First-principles data

Within GGA-PBE, MnNiP in P-62m (-0.8% biaxial strain in the (11-20) plane) is found to have a magnetization M of 0.77 μ_B/atom.

In the lab, unstrained Fe (Im-3m) shows a saturation moment per atom of 2.219 μB (0 K). Within GGA-PBEsol, bcc Fe (+1.5% isotropic strain within the (001) plane) is found to have a magnetization M of 2.18 μ_B/atom.

Cr5Na7O12 in C2/m was studied in r²SCAN, where its magnetization M equals 0.54 μ_B/atom.

Within GGA-PBEsol, Co6MoW in P-6m2 is found to have a magnetization M of 0.18 μ_B/atom.

A two-dimensional crystal of VS2 (+2.4% in-plane biaxial strain) was studied in r²SCAN (remark: doubtful: the cells may be in different spin or electronic states, so their differences needn't come from the stated change), where its magnetization M equals 0.33 μ_B/atom.

ZnAgLuPr in P4mm was studied in WC (remark: doubtful), where its magnetization M equals 0.63 μ_B/atom.

NiPtFeTa in P4mm was studied in GGA-PBEsol, where its magnetization M equals 0.86 μ_B/atom.

LuCoSi3 in Cmmm was studied in GGA-PBE, where its magnetization M equals 0.00 μ_B/atom.

Within r²SCAN, NbVO4 in Cmmm is found to have a magnetization M of 0.33 μ_B/atom.

Within SCAN, CrTiO3 in R3c (remark: doubtful) is found to have a magnetization M of 0.40 μ_B/atom.

CuCo in P-6m2 was studied in optB86b-vdW, where its magnetization M equals 0.81 μ_B/atom.

NiPd3FeMn3 in Imm2 (-3% [100] uniaxial strain) was studied in AM05 (remark: not the ground state), where its magnetization M equals 1.97 μ_B/atom.

VZrS4 in P-3m1 (-0.5% isotropic strain within the (0001) plane) was studied in PBE+D3(BJ), where its magnetization M equals 0.17 μ_B/atom.

Pb2ZrRuO6 in P4/mmm was studied in GGA-PBEsol, where its magnetization M equals 0.14 μ_B/atom.

high-temperature tetragonal NiLa2O4 was studied in r²SCAN, where its magnetization M equals 0.17 μ_B/atom.

Sn3VS7Se in P3m1 (+2% isotropic strain within the (0001) plane) was studied in r²SCAN, where its magnetization M equals 0.08 μ_B/atom.

V2SeS in P-6m2 was studied in GGA-PBE (remark: not the ground state), where its magnetization M equals 0.99 μ_B/atom.

Within PBE0, NiSr2TeO6 in I4/m (remark: not the ground state) is found to have a magnetization M of 0.20 μ_B/atom.

A sheet of RuFeBr6 (-1.6% biaxial strain in its plane) was studied in GGA-PBEsol (remark: doubtful), where its magnetization M equals 0.47 μ_B/atom.

Pd6PtCo7 in P4/mmm (at 8 GPa) was studied in WC, where its magnetization M equals 1.08 μ_B/atom.

L12 GaFe3 (-1.6% [001] uniaxial strain) was studied in GGA-PBE, where its magnetization M equals 1.75 μ_B/atom.

Co2Ni2Al3 in R-3m (+2.4% biaxial strain in the (0001) plane) was studied in GGA-PBEsol (remark: doubtful), where its magnetization M equals 0.01 μ_B/atom.

Within GGA-PBEsol, MnAu in Pm-3m (constrained to the VMn lattice) is found to have a magnetization M of 1.56 μ_B/atom.

Within r²SCAN, La2Ru3Fe3Si4 in P2/m is found to have a magnetization M of 0.44 μ_B/atom.